Computed values

MACE-MPA-0 (machine-learned potential) predicts that ordered AlAs₀.₅Sb₀.₅ in R3m (+2% uniaxial strain along [0001]) has an energy relative to the unstrained cell of 2.971 meV/atom and a uniaxial stress, positive in tension of 1.794 GPa.
TM gives YScIn₂N₄ in P2/m (-1.2% biaxial strain in the (001) plane) an energy relative to the unstrained cell of 4.982 meV/atom and a mean in-plane stress, positive in tension of -4.877 GPa.
MACE-MPA-0 (machine-learned potential) gives TiAu₂ in I4/mmm (+1.6% uniaxial strain along [100]) an energy relative to the unstrained cell of 1.109 meV/atom and a uniaxial stress, positive in tension of 1.199 GPa.
WC predicts that Ca₂Ta₂O₇ in Fd3̄m (-4.5% uniaxial strain along [111]) has an energy relative to the unstrained cell of 22.95 meV/atom and a uniaxial stress, positive in tension of -12.36 GPa.
LAK gives WZ InAs (+1.6% uniaxial strain along [0001]) an energy relative to the unstrained cell of 2.391 meV/atom and a uniaxial stress, positive in tension of 1.619 GPa.
PET-OMAD-S (machine-learned potential) gives alpha-PbO2-type GeO₂ (+5.4% shear strain between [001] and [010]) an energy relative to the unstrained cell of 10.41 meV/atom and a shear stress of 6.675 GPa.
r²SCAN+D3(BJ) predicts that ZrTe in P4/nmm (+1.2% biaxial strain in the (001) plane) has an energy relative to the unstrained cell of 4.728 meV/atom and a mean in-plane stress, positive in tension of 2.362 GPa.
PBEsol gives Ca2SSe in R-3m (+1.5% biaxial strain in the (0001) plane, other dimensions held) an energy relative to the unstrained cell of 4.029 meV/atom and a mean in-plane stress, positive in tension of 1.875 GPa.
LDA+U predicts that ceria (CeO₂) (-4.5% biaxial strain in the (110) plane) has an energy relative to the unstrained cell of 60.85 meV/atom and a mean in-plane stress, positive in tension of -16.79 GPa.
r²SCAN+D3(BJ) gives AlAsSiSe in P3m1 (-1% uniaxial strain along [11-20]) an energy relative to the unstrained cell of 0.874 meV/atom and a uniaxial stress, positive in tension of -1.179 GPa.
PET-MAD-S 1.6+D3(BJ) (machine-learned potential) predicts that Cd₂HgZn₃S₆ in P3m1 (+1% biaxial strain in the (10-10) plane) has an energy relative to the unstrained cell of 1.394 meV/atom and a mean in-plane stress, positive in tension of 1.005 GPa.
MACE-MPA-0+D3(BJ) (machine-learned potential) predicts that InGaO₃ in Cmc2₁ (-0.75% uniaxial strain along [100]) has an energy relative to the unstrained cell of 0.404 meV/atom and a uniaxial stress, positive in tension of -1.353 GPa.
mBEEF gives MgZn5O6 in P-3m1 (+0.5% uniaxial strain along [0001]) (remark: doubtful: the cell may not be fully relaxed) an energy relative to the unstrained cell of 0.380 meV/atom and a uniaxial stress, positive in tension of 0.896 GPa.
r²SCAN+rVV10 predicts that SnS in Cmc2₁ (-4.5% biaxial strain in the (001) plane) has an energy relative to the unstrained cell of 20.88 meV/atom and a mean in-plane stress, positive in tension of -3.103 GPa.
r2SCAN gives Sr2AlNbO6 in Fm-3m (+4.5% uniaxial strain along [111]) an energy relative to the unstrained cell of 21.81 meV/atom and a uniaxial stress, positive in tension of 12.95 GPa.
PBEsol gives Al₂GeS in I4̄2d (-0.5% biaxial strain in the (110) plane) an energy relative to the unstrained cell of 0.467 meV/atom and a mean in-plane stress, positive in tension of -0.689 GPa.